Calculated properties

1. L12 Cu$_{3}$Al (space group Pm$\bar{3}$m), dilute V solute: r²SCAN (remark: it replaces Cu; with a chemical potential of -0.06 eV for the replaced atom) heat of solution ΔH$_{sol}$ from the pure element 0.66 eV
2. hexagonal La$_{3}$AgSiSe$_{7}$ (space group P6$_{3}$), Sr substituting for Ag (Sr$_\text{Ag}$): HSE E(+/0) - E$_{VBM}$ 2.31 eV, E$_{CBM}$ - E(+/0) 0.05 eV
3. tetragonal Ba$_{8}$As$_{5}$Se(110) slab (space group I$\bar{4}$), Se termination above Ba and, on the other side, Ba termination above As, 2 Ba, As, Ba and As: r2SCAN+rVV10 mean E$_{surf}$ 0.74 J/m^2, mean direction-averaged surface stress (tensile positive) 0.0 N/m
4. BeB2C2 (space group Pmmn), (011) surface, ending in 2 C over Be, from the bulk band edges: HSE electron affinity (EA) 4.8 eV
5. monoclinic Ba$_{3}$Y$_{2}$Cu$_{2}$PtO$_{10}$(11$\bar{1}$) slab (space group C2/m), O termination above BaCu: r²SCAN Δz of surface O (positive away from the slab center) -0.06 Å
6. ZnRhF6 (space group R-3), (10-11) surface, ending in half a plane of Zn over F: r²SCAN Δz of surface Zn (positive away from the slab center) -1.31 Å
7. rhombohedral C$_{12}$H$_{24}$INaO$_{6}$(01$\bar{1}$2) slab (space group R$\bar{3}$), 2 H (out of H$_{3}$C) termination above H (out of H$_{2}$C$_{2}$O), C, C (out of HC), H and NaO$_{2}$I, from the bulk band edges: HSE E$_{vac}$ − E$_{VBM}$ 5.3 eV
8. orthorhombic Ca$_{2}$SnO$_{4}$ (space group Pbam), F substituting for O (F$_\text{O}$), 4h site at (0.14, 0.81, 0.5), under the most favorable growth conditions for the defect: r2SCAN with HSE06 band edges defect formation energy with E$_{F}$ halfway between the VBM and CBM -0.08 eV
9. θ-Al$_{2}$O$_{3}$, Fe interstitial migration, singly positive, unpaired electrons: 3: RPA+ on r2SCAN's orbitals (remark: this method missed its lab check) [0 1 0] migration barrier 0.23 eV
10. Ta2NiS4 (space group P-3m1): r2SCAN+rVV10 N(E$_{F}$) with SOC 0.20 per eV per atom, SOC-corrected cohesive energy 5.74 eV/atom
11. cubic RuSe$_{2}$ (space group Pa$\bar{3}$), N substituting for Se (N$_\text{Se}$), growth conditions most conducive to defect formation: r2SCAN with HSE06 band edges (remark: further charges may be stable) defect formation energy with E$_{F}$ halfway between the VBM and CBM 3.44 eV
12. orthorhombic CaGa$_{2}$S$_{4}$ (space group Fddd), Gd substituting for Ca (Gd$_\text{Ca}$), Wyckoff position 8a (0.12, 0.12, 0.12): r2SCAN with HSE06 band edges zero-phonon transition energy for hole capture by the q = 0 defect 3.32 eV, structural relaxation energy after a defect of charge 0 captures a hole 0.20 eV, peak photon energy emitted if hole capture by the 0 charge state is radiative 3.12 eV, emission FWHM at 300 K for hole capture in charge state 0 0.24 eV